r²SCAN predicts that an O vacancy near the interface of Hf0.5Zr0.5O2/SiO2 on the Si(001) substrate (0.1 Å into the amorphous SiO2 from interface 2, the first interface of SiO2 with Hf0.5Zr0.5O2, at a site bonded to 1 Hf + 1 Si + 1 Zr) (remark: one site in one model; not converged with the cell's size; the same calculation in HSE06 missed its lab check) has an ε(+2/+1) − E_VBM, Si of 0.67 eV. HISS predicts that an O vacancy near the interface of HfO2/SiO2 on the Si(001) substrate (in amorphous SiO2, 0.1 Å from interface 1, where the upper (001) face of Si meets SiO2) (remark: one site in one model; one charge is only metastable; the same calculation in HSE06 missed its lab check) has an ε(0/-1) − E_VBM, Si of 3.49 eV, an ε(0/-2) − E_VBM, Si of 2.69 eV and an ε(-1/-2) − E_VBM, Si of 1.89 eV. r²SCAN gives near-interface O vacancy in SiO2/Si(110) (distance to interface 1 = 2.4 Å, in a-SiO2, Si coordination number 2) (remark: one site in one model; one charge is only metastable; not converged with the cell's size; the same calculation in HSE06 missed its lab check) an ε(+2/0) − E_VBM, Si of -1.22 eV. HSE predicts that interstitial H near the interface of Si4O5N2 on Si(001) (1.3 Å into the Si from interface 1, bonded to 1 N at charge +1, bonded to 1 Si at charge -1) (remark: one site in one model; a metastable level; its rebonding leaves an atom further out short of a bond; this method missed its lab check) has an ε(0/-1) − E_VBM, Si of 0.59 eV, an energy from the 0/-1 defect level up to the conduction band minimum of silicon of 0.54 eV, a defect level (0/-1) above EV of a-Si4O5N2 of 3.09 eV and a CTL (0/-1) depth below the a-Si4O5N2 CBM of 2.91 eV. r²SCAN predicts that interstitial O near the interface of HfO2 on Si(001) (0.9 Å into the Si from interface 2, the lower (001) face of Si against HfO2, bonded to 2 Si at charge 0, bonded to 2 Si at charge -2) (remark: one site in one model; one charge is only metastable; its rebonding leaves an atom further out short of a bond; the same calculation in HSE06 missed its lab check) has an ε(0/-1) − E_VBM, Si of 3.09 eV. HSE gives near-interface N vacancy in Si3N4/Si(001) (2.1 angstroms inside the Si3N4 (amorphous) from interface 1) (remark: one site in one model; one charge is only metastable; this method missed its lab check) an ε(0/-1) − E_VBM, Si of 1.36 eV. HSE gives a Si vacancy with 3 added H atoms near the Si2N2O/Si(001) interface (z = 3.5 Å into Si, with z = 0 at interface 1) (remark: one site in one model; one charge is only metastable; includes a wider rearrangement of the stack; an unsure charge correction; this method missed its lab check) an ε(0/-1) − E_VBM, Si of 1.32 eV. HISS predicts that a Si vacancy near the interface of Al2O3 on Si(001) (3.0 Å into the Si from interface 2, the lower (001) face of Si against Al2O3, at a site bonded to 4 Si) (remark: one site in one model; one charge is only metastable; includes a wider rearrangement of the stack; not converged with the cell's size; the same calculation in HSE06 missed its lab check) has an ε(-2/-3) − E_VBM, Si of 1.63 eV.